Simulation summary

Ca2YTe3 in P4/nmm, spin-orbit: if heavy by Eliashberg theory (on r2SCAN's linear response, with PBEsol's spin-orbit correction) → isotropic Migdal–Eliashberg critical temperature 2.6 K, r2SCAN superconducting critical temperature from the anisotropic Eliashberg equations with any spin–orbit coupling (SOC) correction applied 5.2 K, electron-phonon interaction constant λ 0.79, r2SCAN logarithmically averaged phonon energy ħω_log, with the spin-orbit coupling correction if any 6.7 meV, r2SCAN electronic specific heat coefficient γ, including any spin-orbit correction 5.46 mJ/(mol K²), intrinsic London penetration depth from r²SCAN, with any correction for spin-orbit coupling 101 nm
B12 Ho1 in Fm-3m by isotropic Eliashberg theory in r2SCAN → isotropic Migdal–Eliashberg critical temperature 0.0 K